Compound; Case; Functional; Remark; Result
Si(111), with one CH3 on each top Si atom; recoil ejection of H from the surface, momentum imparted along the outward normal to the topmost atom, H, held to the surface by 1 H-C bond, 1.15 nm² surface cell at 0 K; r2SCAN molecular dynamics; not checked against measurements; "residual outward E_k of escaped H (est., E_recoil = 5.272 eV) 0.04 eV; residual outward E_k of escaped H (est., E_recoil = 5.562 eV) 0.30 eV; residual outward E_k of escaped H (est., E_recoil = 6.772 eV) 1.60 eV"
β-phase Si₃N₄(10-10) functionalized with 4.5 NH₂ nm⁻² and 4.5 NH nm⁻²; recoil ejection of H from the surface, momentum imparted along the outward normal to the topmost atom, H, held to the surface by 1 H-N bond, 1.32 nm² surface cell at 0 K; r2SCAN molecular dynamics; not checked against measurements; "residual outward E_k of escaped H (est., E_recoil = 5.526 eV) 0.23 eV; residual outward E_k of escaped H (est., E_recoil = 7.019 eV) 1.85 eV"